First-principles data

Q: What does r2SCAN ΔSCF give for an O atom (neighbours In at 2.04 Å (which has 5 O), In at 2.09 Å (6 O), In at 2.20 Å (6 O); 2.33 Å from the defect) at interstitial H (charge -1; as H on metal; nearest metals In at 1.8 Å, In at 2.3 Å, In at 2.5 Å, In at 2.5 Å and In at 3.2 Å) in amorphous In2O3 (remark: not checked against measurements; a learned potential made the glass; usually not the lowest form at this charge; without the cell's charged background, about 0.2 eV higher per unit of positive charge)?
A: The core-electron binding energy shift ΔCEBE of O 1s from the O mean in the defect-free film is -0.56 eV.

Q: What does RPBE give for the Ta–vacancy pair (Ta<sub>Cu</sub>–V<sub>Cu</sub>) in copper (in the lowest form on its migration path) (remark: a rival form or path lies close; the same calculation in PBEsol missed its lab check)?
A: The relaxation volume ΔV<sub>rel</sub> is 2.2 Å3.

Q: What does HSE06 (partly with r2SCAN force constants) + T-matrix and Boltzmann transport give for Nb on Mg's site in MgO (space group Fm-3m) (neutral, 3 unpaired electrons, 1e20 defects/cm³) (remark: the same calculation in r2SCAN missed its lab check; leaves out scattering by the defect's spin or reorientation)?
A: The LTC at room temperature with the defect modelled solely by its mass difference ΔM is 45.3 W/m·K and the LTC at room temperature with the defect modelled solely by changes in interatomic force constants is 48.1 W/m·K.

Q: What does PBE0-D3(BJ)//ωB97X-D3(BJ) give for the gas-phase dissociative electron attachment e⁻ + SnH2(NCMe) → SnH(NCMe)⁻ (as loosely held pieces) + H (NCMe: acetonitrile) (remark: not checked against measurements)?
A: The reaction threshold energy from thermochemistry at 0 K is 1.46 eV.

Task: estimate the RPBE//rev-vdW-DF2 result for CH<sub>3</sub>CH(CH<sub>3</sub>)NCH(ads) → CH<sub>3</sub>CH(CH<sub>3</sub>)NC(ads) + H(ads) on the Ni(111) surface (remark: not checked against measurements).
Answer: energy change of the surface reaction, each species adsorbed on its own -0.42 eV

Task: estimate the rev-vdW-DF2 result for cyclo[CH(SiH)CHCHCHCH]* on Co/Si-terminated CoSi(100) (remark: this method missed its lab check).
Answer: ΔE<sub>f</sub> (vs. SiH<sub>4</sub>(g), CH<sub>4</sub>(g), H<sub>2</sub>(g)) 3.93 eV

Task: estimate the ωB97M-V/SMD//B3LYP-D4 result for the 2nd Si-N scission intermediate (Si nitride model cluster: Si(NH<sub>2</sub>)<sub>2</sub>(OH)-N(SiH<sub>3</sub>)<sub>2</sub>, etchant: H<sub>3</sub>PO<sub>4</sub>, solvent: water) (3 further explicit waters, etchant at 1 mol/L, associative path; at this point: adduct).
Answer: Si-N WBO (bond to leaving group) 0.40, charge of the central Si in Knizia's intrinsic atomic orbital scheme 1.78 e and IAO charge on the leaving N -1.10 e

Q: What does transition-state theory on optB88-vdW//r2SCAN+rVV10 give for bis(ethylcyclopentadienyl)ruthenium adsorbed on a full inhibitor layer of benzotriazole (bound by benzotriazole → C6H4N3* + ½ H2; 5.0 per nm²) on bare TiN(100) (1.78 nm² cell) (remark: not checked against measurements; with estimated vibrations)?
A: The k<sub>B</sub> T² d ln k<sub>des</sub>/dT for molecular desorption at 250 °C is 0.78 eV, the log10 of the first-order rate constant for molecular desorption in s⁻¹ at 150 °C is 8.9, the log10 of the first-order rate constant for molecular desorption in s⁻¹ at 250 °C is 10.7 and the log10 of the first-order rate constant for molecular desorption in s⁻¹ at 350 °C is 11.9.

Q: What does ωB97M-V//PBE0-D3(BJ) give for the gas-phase reaction V(NEt2)4 → V(NHEt)(NEt2)3 + C2H4 (remark: not checked against measurements)?
A: The ΔH<sub>rxn</sub> at 298 K is 76.1 kJ mol⁻¹, the reaction Gibbs free energy at 298 K and 1 bar is 23 kJ mol⁻¹, the reaction Gibbs free energy at 500 K and 1 bar is -13 kJ mol⁻¹ and the reaction Gibbs free energy at 700 K and 1 bar is -49 kJ mol⁻¹.

Task: estimate the r2SCAN+rVV10 on rescaled r2SCAN geometries result for one iodine atom captured by a single vacancy in iridium (space group Fm-3m) (vacancies in equilibrium, under 1 bar of I2, if no compound forms) (remark: not checked against measurements).
Answer: log10 of the iodine solubility (atoms per host atom) at 100 °C -67.2, log10 of the iodine solubility (atoms per host atom) at 400 °C -39.2 and log10 of the iodine solubility (atoms per host atom) at 800 °C -26.1

Task: estimate the transition-state theory on r2SCAN+rVV10 result for the reaction C4H9S* + H2 → BuSH + H* at a full inhibitor layer of butanethiol (bound by BuSH + OH* → C4H9S* + H2O; 3.3 per nm²) on OH-terminated amorphous HfO<sub>2</sub> (6.7 OH nm⁻²) (1.19 nm² cell, gas at 10 Pa) (remark: this method missed its lab check on layers' densities and losses; one patch of a glass that a learned potential made).
Answer: Arrhenius activation energy E<sub>a</sub> with the adsorbed state as initial state, T = 250 °C 1.82 eV, log10 of the forward prefactor in s⁻¹ at 250 °C, with the adsorbed state as the initial state 10.6, log10[k(250 °C)/s⁻¹] for the adsorbed precursor state reacting -7.0, lg(k<sub>rev</sub>/s⁻¹), T = 250 °C 11.7 and log10 of the fraction of impinging molecules that react at 250 °C -20.4

Q: What does PBE0-D3(BJ)/SMD//B3LYP-D4 give for the oxidation of the Si–H bond in the silicon cluster model Si(SiH<sub>3</sub>)<sub>3</sub>–H by peracetic acid in water (3 further explicit waters, etchant at 1 mol/L, one-step oxidation) (remark: this method missed its lab check)?
A: The ΔG of the reactant complex vs. separated reactants (25 °C) is 22.2 kJ mol⁻¹, the ΔG(separated reactants → TS) at 25 °C with Si–O/H–O forming, Si–H/O–O breaking and 2 H transferring is 113.6 kJ mol⁻¹ and the product-complex free energy at 25 °C, referenced to the free reactants is -380.0 kJ mol⁻¹.